Simulation summary

| Crystal | Space group | Case | Functional | Computed band gap [eV] |
|---|---|---|---|---|
| intermetallic HfFeAl5 | P4/mmm | at a pressure of 10 GPa | HSE12 | 0.00 |